Simulation summary

[DFT-HSE06] orthorhombic germanium monoxide (Pmn2₁): theoretical band-gap energy = 1.6 eV
[AM05] orthorhombic Ga₅P₂As₃ (Imm2) (remark: doubtful: it includes the strain energy of another functional's geometry): enthalpy of formation = -0.4 eV/atom
[DFT-PBEsol] trigonal YTlSnI₆ (P312): enthalpy of formation = -1.1 eV/atom
[DFT-PBEsol] rhombohedral Na₂InSbI₆ (R3) (remark: doubtful): static dielectric constant κ = 19
[DFT-PBEsol] tetragonal MoNiSi₂ (P4/nmm) (remark: without LO-TO splitting): top zone-centre optical mode = 457 cm⁻¹
[DFT-r2SCAN] tetragonal NbTi₂InB (P4/mmm): enthalpy of formation = -0.4 eV/atom
[BEEF-vdW] orthorhombic GaAl₂N₃ (Imm2), at 3 gigapascals: atomic volume = 11 Å³ per atom
[r2SCAN+rVV10] cubic Hf₂AgGa (Fm3̄m): atomic volume = 19 Å³ per atom
[DFT-r2SCAN] tetragonal Zr₂Ti₂PbSb (I4mm): enthalpy of formation = -0.5 eV/atom
[DFT-PBEsol] CsAgSn2O3 (C2): hole effective mass mh* harmonically averaged over directions = 0.832 m_e, isotropic shear modulus μ (Hill approximation) = 9.49 GPa, Hill Young's modulus EH = 24.31 GPa, Voigt-Reuss-Hill Poisson ratio ν_VRH = 0.280, longitudinal acoustic velocity (polycrystalline average) = 2.367 km/s
[DFT-HSE06] rhombohedral Sn₂Si₃Ge₅ (R3m), shear strain of +0.75% between the [0001] and [11̄00] directions: theoretical band-gap energy = 0.4 eV
[DFT (LDA)] rhombohedral PdPt₂Bi₂ (R3̄m), biaxially strained by -2% in the (0001) plane: atomic volume = 20 Å³ per atom
[mBJ] Na2Li4PSb (Pmm2): hole effective mass mh* harmonically averaged over directions = 0.509 m_e
[DFT-r2SCAN] MgHgTe2 (P-4m2), -0.5% biaxial strain in the (001) plane: atomic volume = 35 Å³ per atom
[DFT-PBEsol] rhombohedral CdInPS (R3m): stiffness matrix element C33 = 110.4 GPa, stiffness matrix element C44 = 21.27 GPa, Voigt-Reuss-Hill Poisson ratio ν_VRH = 0.326, longitudinal acoustic velocity (polycrystalline average) = 4.497 km/s, polycrystalline transverse sound velocity = 2.283 km/s, θD^el = 260.1 K
[mBEEF] 3R-WS2 (R3m), at 0.5 GPa: theoretical minimum direct energy gap = 1.887 eV; vs expt.: WS2 (3R, R3m) at ambient pressure: smallest direct gap = 2.06 eV (77 K, A exciton transition energy, exciton binding not added)